At the r2SCAN+U level, monoclinic Ra₂SrPuO₆ in P2₁/c shows a net spin moment of 0.00 μ_B/atom. At the r2SCAN+U level, tetragonal Rb₄U₃PuO₁₂ in I4/mmm shows a magnitude of ms(Pu) with SOC of 3.41 μ_B. At the r2SCAN+rVV10 shifted to the HSE06 gap level, orthorhombic Cs₃Pb₂Br₄Cl₃ in Imm2 shows a na(589 nm) of 1.96, an index of refraction for b-polarized light (589 nm) of 1.96 and a refractive index nc at 589 nm of 2.12. According to r2SCAN, tetragonal BaRuRhGe₂ in I4̄m2 has a 400–700 nm absorption cross section per volume of a sphere in water in the small-particle limit of 16 μm²/μm³ and a 700–1350 nm absorption cross section per volume of a sphere in water in the small-particle limit of 7.0 μm²/μm³. According to r2SCAN, Ti4CuC2S in P-6m2 has a S 3p orbital occupancy per atom of 4.6 and a mean energy of the filled sulfur 3p states measured from the Fermi level of -5.18 eV. At the r2SCAN level, tetragonal V₇Ge in I4/mmm shows a C11 of 246 GPa, a C12 of 124 GPa, a C13 of 117 GPa, a C33 of 237 GPa, a C44 of 63.1 GPa and a C66 of 72.5 GPa. According to r2SCAN, orthorhombic Sc₂Si₃ in Fdd2 has a CIELAB lightness of 80, an a* of -1, a b* value of 2 and a C* of 2. At the r2SCAN level, tetragonal Ti₂MoSi₂ in P4/mbm shows a ρλ product along the least favorable axis of 27.2 ×10⁻¹⁶ Ω m². At the r2SCAN+U level, Sr3FeScO6 in R-3c shows a closest Fe–O contact distance of 2.04 Å, a closest Sc–O contact distance of 2.15 Å and a closest Sr–O contact distance of 2.48 Å. At the r2SCAN level, cubic AgPt₄Se₈ in F4̄3m shows an E_form of -0.39 eV per atom. According to r2SCAN, tetragonal AgMn₂InS₄ in I4̄2m has a closest Mn–S contact distance of 2.41 Å, a closest In–S contact distance of 2.47 Å and a closest Ag–S contact distance of 2.55 Å. At the r2SCAN level, monoclinic Tl₂Rh₂SnO₆ in C2/m shows a closest Rh–O contact distance of 2.07 Å, a closest Sn–O contact distance of 2.10 Å and a closest Tl–O contact distance of 2.77 Å.